[transition-state theory on ωB97M-V//r²SCAN+rVV10] amorphous HfO2 with 6.7 OH per nm², reaction O-[C6H12BO2]* + Hf(NMe2)4 → O-Hf(NMe2)3* + [C6H12BO2]NMe2 (Hf(NMe2)4 = tetrakis(dimethylamido)hafnium) at a full inhibitor layer of pinacolborane (bound by HBpin + H* → BC6H12O2* + H2; 3.3 per nm²), 1.19 nm² cell, gas at 10 Pa (remark: not checked against measurements; from a constrained structure, not a true saddle; one patch of a glass that a learned potential made; with estimated vibrations): log10 of the rate constant from the adsorbed state in s⁻¹ at 250 °C = -53.3
[transition-state theory on rev-vdW-DF2//r²SCAN+rVV10] clean (110) facet of W, reaction Mo(NMe2)4 → Mo(NMe2)3* + NMe2* (Mo(NMe2)4 = tetrakis(dimethylamido)molybdenum) at a full inhibitor layer of butanethiol (bound by BuSH → C4H9S* + ½ H2; 6.1 per nm²), in-plane cell area 1.48 nm², pressure of the gas 10 Pa (remark: not checked against measurements; a surface atom is drawn up, over an unknown barrier; from a constrained structure, not a true saddle; with estimated vibrations): log10 of the rate constant from the adsorbed state in s⁻¹ at 250 °C = -78.8
[transition-state theory on rev-vdW-DF2//r²SCAN+rVV10] TiN(111) ending in a complete oxygen layer at the would-be nitrogen sites, with every third O atom bonded to H, reaction O-[C6H11]* + Hf(NMe2)4 → O-Hf(NMe2)3* + [C6H11]NMe2 (Hf(NMe2)4 = tetrakis(dimethylamido)hafnium) at a full inhibitor layer of 3-hexyne (bound by hexyne + H* → C6H11*; 3.1 per nm²), in-plane cell area 1.62 nm², pressure of the gas 10 Pa (remark: not checked against measurements; from a constrained structure, not a true saddle; other bonds change too; with estimated vibrations): log10 of the rate constant from the adsorbed state in s⁻¹ at 250 °C = -51.3
[transition-state theory on ωB97M-V//r²SCAN+rVV10] methylated a-SiO2 (SiOCH model) with 2.8 Si-CH3 and 1.4 OH per nm², reaction O-[C3H9Si]* + Al(iBu)3 → O-Al(iBu)2* + [C3H9Si]iBu (Al(iBu)3 = triisobutylaluminium) at a full inhibitor layer of (dimethylamino)trimethylsilane (bound by SiMe3(NMe2) + H* → SiC3H9* + C2H7N; 0.7 per nm²), in-plane cell area 1.45 nm², pressure of the gas 10 Pa (remark: not checked against measurements; one patch of a glass that a learned potential made; the slab may have a lower form; with estimated vibrations): log10 of the rate constant from the adsorbed state in s⁻¹ at 250 °C = -5.6
[transition-state theory on optB88-vdW//r²SCAN+rVV10] clean (0001) facet of Ru, reaction [C3H5O]* + HfCl4 → Cl* + [C3H5O]HfCl3* at a full inhibitor layer of acetone (bound by acetone → C3H5O* + ½ H2; 4.4 per nm²), in-plane cell area 1.57 nm², pressure of the gas 10 Pa (remark: not checked against measurements; from a constrained structure, not a true saddle; the top may be a constrained point on the way into the layer; with estimated vibrations): log10 of the rate constant from the adsorbed state in s⁻¹ at 250 °C = 8.7
[transition-state theory on rev-vdW-DF2//r²SCAN+rVV10] clean (111) facet of Cu, reaction SiH3(NSi2H6) → SiH3* + NSi2H6* at a full inhibitor layer of butanethiol (bound by BuSH → C4H9S* + ½ H2; 6.1 per nm²), less one molecule per cell,, in-plane cell area 1.48 nm², pressure of the gas 10 Pa (remark: not checked against measurements; from a constrained structure, not a true saddle; the inhibitors move aside, over an unknown barrier; with estimated vibrations): log10 of the rate constant from the adsorbed state in s⁻¹ at 250 °C = -12.7